Calculated properties

A surface Pt atom (bonded to 9 Pt, and to Xe of the adsorbate; level with the adsorbate-free surface's top heavy atom) beside reacted XeF2 (split into Xe (on Pt) and 2 × F (on Pt)) on pristine Pt(111) (coverage 0.94 per nm²) was studied in PBEsol ΔSCF on r2SCAN+rVV10 geometries (remark: its lab check passed, but had no case like this; other products may be lower), where its E$_{B}$(Pt 4f7/2) (E$_{F}$ = 0, calibrated to one experimental line) equals 70.73 eV and its Pt 4f7/2 core-level shift with respect to the substrate line equals -0.33 eV.